Simulation summary

the gas-phase dissociative ionization e⁻ + RhCp(CO)(NCMe) → Rh(CO)(NCMe) + Cp⁺ + 2 e⁻ (NCMe: acetonitrile) was studied in B2GP-PLYP-D3(BJ)//ωB97X-D3(BJ) (remark: not checked against measurements), where its thermochemical threshold energy at 0 K equals 11.39 eV.
the gas-phase reaction GeH2Et2 → GeHEt2 + H was studied in a collision-limit estimate on CCSD(T)//PBE0-D3(BJ) (remark: not checked against measurements), where its log10 of an upper bound on the high-pressure rate constant in s⁻¹ (200 °C) equals -22.5, its log10 of an upper bound on the high-pressure rate constant in s⁻¹ (300 °C) equals -15.6 and its log10 of an upper bound on the high-pressure rate constant in s⁻¹ (400 °C) equals -10.7.
The reaction Hf(NMe2)4 → C8H23HfN4* + H* (by C-H scission; Hf(NMe2)4 = tetrakis(dimethylamido)hafnium) at a full inhibitor layer of (dimethylamino)trimethylsilane (bound by SiMe3(NMe2) → SiC5H14N* + ½ H2; 2.0 per nm²) on clean W(110) (1.48 nm² cell) was studied in rev-vdW-DF2//r²SCAN+rVV10 (remark: not checked against measurements; the inhibitors move aside, over an unknown barrier), where its reaction energy (from the separated reactants to the adsorbed products) equals -0.10 eV.
interstitial H near the interface of amorphous Al2O3 on amorphous In3GaZn2O8 (0.2 Å into the amorphous Al2O3 from interface 2, bonded to 1 O at charge +1, bonded to 1 Ga at charge -1) was studied in TASK (remark: one site in one model; the H stays a proton, with its electrons on the stack's own atoms; the same calculation in HSE06 missed its lab check), where its effective correlation energy U (charge 0) equals -2.50 eV.
Within ωB97M-V/SMD//B3LYP-D4, the breaking of the Ge-H bond by aqueous HF2⁻ in germanium modeled as the cluster GeH2(GeH3)-H (3 further explicit waters, etchant at 1 mol/L, direct path with no adduct) (remark: this method missed its lab check) is found to have a Gibbs energy of the reactant complex relative to the separated reactants (25 °C) of 29.7 kJ/mol, a Gibbs energy of the transition state relative to the separated reactants (Ge-F forms, Ge-H breaks and H transfer, 25 °C) of 132.4 kJ/mol and a Gibbs energy of the product complex relative to the separated reactants (25 °C) of 17.7 kJ/mol.
Al-Re divacancy in Al6Re [Cmcm, orthorhombic] was studied in r²SCAN + transition-state theory with r²SCAN vibrations (remark: this method missed its lab check on diffusion in compounds; a lower path may exist; may depend on the cell's size; uses lower magnetic states in which it wasn't relaxed), where its log10 of the defect's own diffusion coefficient in cm²/s at 300 °C (along c) equals -26.9.
Within DD-r²SCAN, As hopping between interstitial positions in diamond-cubic germanium (path: the lowest for long-range travel, charge 0) is found to have a migration barrier of 0.08 eV.
H_i near the a-Al2O3/a-InGa3Zn2O8 interface (6.4 Å into the amorphous InGa3Zn2O8 from interface 1, bonded to 1 O at charge +1, bonded to 2 Zn at charge -1) was studied in DFT-HSE06 (remark: one site in one model; one charge is only metastable; the glass itself may hold the carrier; this method missed its lab check; includes rebonding), where its mass-weighted displacement ΔQ between the charge states (+1/-1) equals 12.2 amu^½ Å.